DFT results

* Ni3Tl2Se2 [R-3m]: vdW-DF-cx (remark: doubtful: it includes the strain energy of another functional's geometry) formation energy per atom -0.1 eV atom⁻¹
* Sn5Ge2Pb3 [R3m]: DFT (LDA) formation energy per atom 0.2 eV atom⁻¹